Computed values

At the r²SCAN+SOC level, the Ti-Fe-Co compound Ti4FeCo (P4/mmm) shows a magnetic anisotropy constant of 0.049 MJ/m³ and a magnetic anisotropy energy of 0.013 meV per magnetic atom.
According to r²SCAN+SOC, the Ni-Ru-Rh-Pt compound NiRuRhPt (I-4m2) has a magnetic anisotropy constant of 0.17 MJ/m³ and a magnetic anisotropy energy of 0.055 meV per magnetic atom.
According to r²SCAN+SOC, the Hf-Fe-Co compound Hf2FeCo (P4/mmm) has a magnetic anisotropy constant of -0.31 MJ/m³ and a magnetic anisotropy energy of -0.060 meV per magnetic atom.
At the r²SCAN+SOC level, the Cr-Ni-Rh compound CrNiRh (Imm2) shows a magnetic anisotropy constant of 0.20 MJ/m³ and a magnetic anisotropy energy of 0.046 meV per magnetic atom.
According to r²SCAN+SOC, CaGe2MnO7 (C2) has a magnetic anisotropy constant of 0.016 MJ/m³ and a magnetic anisotropy energy of 0.013 meV per magnetic atom.
At the r²SCAN+SOC level, the magnesium cadmium manganese telluride MgCdMnTe3 (P3m1) shows a magnetic anisotropy constant of 0.0090 MJ/m³ and a magnetic anisotropy energy of 0.011 meV per magnetic atom.
According to r²SCAN+SOC, the lanthanum chromium carbide LaCrC (P4/nmm) has a magnetic anisotropy constant of 0.064 MJ/m³ and a magnetic anisotropy energy of 0.021 meV per magnetic atom.
At the r²SCAN+SOC level, Cs3VCl6·4H2O (Immm) shows a magnetic anisotropy constant of 0.00 MJ/m³ and a magnetic anisotropy energy of 0.00 meV per magnetic atom.
According to r²SCAN+SOC, Fe2RhPt2 (C2/m) has a magnetic anisotropy constant of 0.11 MJ/m³ and a magnetic anisotropy energy of 0.024 meV per magnetic atom.
At the r²SCAN+SOC level, the calcium manganese cobalt germanide CaMnCoGe2 (I-4m2) shows a magnetic anisotropy constant of 0.47 MJ/m³, a magnetic anisotropy energy of 0.13 meV per magnetic atom, a magnetic anisotropy field of 3.8 T, a magnetic hardness parameter of 2.47 and a bound on the energy product of 19 kJ/m³.
At the r²SCAN+SOC level, the V-Ni-Al compound VNi9Al2 (P4/mmm) shows a magnetic anisotropy constant of 0.0088 MJ/m³ and a magnetic anisotropy energy of 0.0014 meV per magnetic atom.
According to r²SCAN+SOC, the Rh-Pt-Cu compound RhPt2Cu (P4/mmm) has a magnetic anisotropy constant of -0.010 MJ/m³ and a magnetic anisotropy energy of -0.0035 meV per magnetic atom.
At the r²SCAN+SOC level, the Mn-Co-Zn compound MnCo3Zn2 (Cmmm) shows a magnetic anisotropy constant of 0.16 MJ/m³, a magnetic anisotropy energy of 0.017 meV per magnetic atom, a magnetic anisotropy field of 0.32 T, a magnetic hardness parameter of 0.36 and a bound on the energy product of 230 kJ/m³.
According to r²SCAN+SOC, CaMnOS (Cmc2_1) has a magnetic anisotropy constant of 0.010 MJ/m³ and a magnetic anisotropy energy of 0.0046 meV per magnetic atom.
At the r²SCAN+SOC level, the Zr-Fe-Co compound Zr2FeCo (P4/mmm) shows a magnetic anisotropy constant of -0.048 MJ/m³ and a magnetic anisotropy energy of -0.0097 meV per magnetic atom.
According to r²SCAN+SOC, the calcium cobalt silver germanide CaCoAgGe (P4/nmm) has a magnetic anisotropy constant of -0.031 MJ/m³ and a magnetic anisotropy energy of -0.015 meV per magnetic atom.
According to r²SCAN+SOC, the W-Mn-Al compound WMn4Al3 (P4/mmm) has a magnetic anisotropy constant of -0.31 MJ/m³ and a magnetic anisotropy energy of -0.10 meV per magnetic atom.
According to r²SCAN+SOC, the Cr-Ag compound CrAg8 (I4/mmm) has a magnetic anisotropy constant of -0.0005 MJ/m³ and a magnetic anisotropy energy of -0.0005 meV per magnetic atom.
According to r²SCAN+SOC, the iron palladium phosphide Fe2PdP (Cmcm) has a magnetic anisotropy constant of 0.42 MJ/m³ and a magnetic anisotropy energy of 0.066 meV per magnetic atom.
According to r²SCAN+SOC, the Hf-Ni-Al compound HfNi9Al2 (P4/mmm) has a magnetic anisotropy constant of -0.081 MJ/m³ and a magnetic anisotropy energy of -0.017 meV per magnetic atom.
At the r²SCAN+SOC level, the Fe-Ni compound FeNi (C2/m) shows a magnetic anisotropy constant of 0.017 MJ/m³ and a magnetic anisotropy energy of 0.0012 meV per magnetic atom. Measurements on FeNi (L1_0, P4/mmm) find a magnetic anisotropy constant of 1.3 MJ/m³ (uniaxial Ku, partially ordered, order parameter 0.4).
At the r²SCAN+SOC level, the Mn-Co-Ru compound MnCo2Ru (P4/mmm) shows a magnetic anisotropy constant of -0.63 MJ/m³ and a magnetic anisotropy energy of -0.065 meV per magnetic atom.
According to r²SCAN+SOC, the Ti-Zn compound TiZn5 (Immm) has a magnetic anisotropy constant of 0.0012 MJ/m³ and a magnetic anisotropy energy of 0.0007 meV per magnetic atom.
At the r²SCAN+SOC level, the Y-Co-In compound Y2CoIn8 (P4/mmm) shows a magnetic anisotropy constant of 0.18 MJ/m³ and a magnetic anisotropy energy of 0.28 meV per magnetic atom.